formula, system, method, remark, result
the reaction SiCH3* → CH3* + Si* on Ru(0001), -, RPBE//rev-vdW-DF2, -, Ea from the adsorbed reactant 1.40 eV
scission of surface-bound Mo(CO)6 into surface-bound Mo(CO)5 and CO on Mo(110) predosed with H to 11.4 atoms/nm², A = 1.75 nm², optB88-vdW//rev-vdW-DF2, the same calculation in rev-vdW-DF2 missed its lab check on clean surfaces' barriers, "Ea from the adsorbed reactant 0.06 eV; energy of the activated complex relative to the reactant in the gas phase -3.43 eV; transition-state energy relative to that on the clean surface, both referenced to the gas phase 0.95 eV"
transfer of hfac from adsorbed BOC(CF3)(CHC(CF3)(O)) to the Ir(211) surface to leave an adsorbed B atom, hfac: hexafluoroacetylacetonate, RPBE//rev-vdW-DF2, -, Ea from the adsorbed reactant 1.03 eV
surface reaction Rh(CH3)(CO)2_ads → Rh(CO)2_ads + CH3_ads over Rh(111), -, r2SCAN+rVV10//rev-vdW-DF2, the same calculation in rev-vdW-DF2 missed its lab check; the slab's lower magnetic state isn't used, Ea from the adsorbed reactant 0.26 eV